Simulation summary

When BeZnSi$_2$P$_4$ in Aem2 is calculated with r2SCAN (remark: doubtful: the gap is so narrow that the bands may be inverted), the hole effective mass (harmonic mean over directions) is 0.426 m0. When SnBr$_2$I$_2$ in C2/c (pressure: 1.5 GPa) is calculated with LDA (remark: doubtful), the hole effective mass (harmonic mean over directions) is 1.485 m0.